First-principles data

Within DFT (PBE), Pb2HfTiO6 (P4mm) (+1.5% biaxial strain in the (100) plane) is found to have a softest optical mode frequency at q = 0 (negative if unstable) of 39.32 cm⁻¹, an orientationally averaged electronic relative permittivity ε_r,∞ of 6.148 and a directionally averaged long-wavelength refractive index of 2.479.

MoRhIr2 (P3m1) was studied in DFT (PBEsol), where its ρ_calc equals 17.07 g cm⁻³, its mean nearest-neighbour distance equals 2.684 Å, its a equals 2.733 Å, its unit-cell parameter c equals 8.774 Å and its Ir-site bond length averaged over the 12 nearest neighbours equals 2.726 Å.

BaSrZr2O6 (P4/mmm) was studied in SevenNet-0 (machine-learned potential), where its energy relative to the I-42m phase equals 12.77 meV atom⁻¹.

Sr2NCl (R-3m) was studied in DFT (PBEsol) (remark: without LO-TO splitting), where its highest optical phonon frequency at Γ equals 388 cm⁻¹.

Within HSE06@PBE, Hf3ZrO8 (P-4m2) (+1.6% biaxial strain in the (110) plane) is found to have a computed min. direct gap of 6.398 eV.

Within HSE06@PBE, pyrochlore-type In2Si2O7 (on the lattice of In2Ge2O7) is found to have a computed bandgap of 2.88 eV.

SnPbBr4 (P2/m) was studied in PBE+rVV10L, where its orientationally averaged effective hole mass (harmonic average) equals 0.940 m₀.

SrZnAsF (P4/nmm) (on the lattice of SrZnPF) was studied in DFT (PBEsol) (remark: without LO-TO splitting), where its highest optical phonon frequency at Γ equals 317 cm⁻¹.